[rev-vdW-DF2] SiCl on Si-terminated HfSi(210) (b < c < a setting) (remark: some starts fell apart, so it may be short-lived): total net Bader charge summed over the adsorbate atoms = -0.53 e, adsorption-induced work function change at a coverage of one adsorbate per 1.07 nm² = 0.24 eV, largest harmonic frequency of the adsorbed species = 297 cm-1
[rev-vdW-DF2] Ir(EtCp)(cod) adsorbed on Ir(111) precovered with 1.2 (EtCp) per nm², 1.61 nm² cell, cod: 1,5-cyclooctadiene: total net Bader charge summed over the adsorbate atoms = 0.00 e, work function shift upon adsorption = -0.20 eV, largest harmonic frequency of the adsorbed species = 3146 cm-1